Simulation summary

MACE-MPA-0 (machine-learned potential) run on Cd2Zn3S3Se2 in #166 finished: formation energy = -0.46 eV atom⁻¹
PBEsol run on GaAl2B2P4N in Imm2 finished: formation energy = -0.33 eV atom⁻¹
PBEsol run on Ru2PdNiSiGe3 in #1, ordered P1 structure with 50% unlike-atom pairs finished: formation energy = -0.42 eV atom⁻¹
r2SCAN run on MgCo2O3 in Cmmm (remark: doubtful: it includes the strain energy of another functional's geometry) finished: formation energy = -1.38 eV atom⁻¹